First-principles data

Calculations on an I atom (bonded to Hf, and to Al of the surface) of intact adsorbed HfI4 on a-Al2O3 (7.2 OH/nm²) (surface coverage 0.90 nm⁻²) with r²SCAN ΔSCF on r²SCAN+rVV10 geometries (remark: its lab check passed, but had no case like this; one small patch, and a learned potential made the glass; the surface is metastable, as it has a lower form; a bond of the surface opens) yield a core-level I 3d5/2 binding energy (from the vacuum level of the adsorbate-free surface, calibrated to one measured line) of 623.96 eV.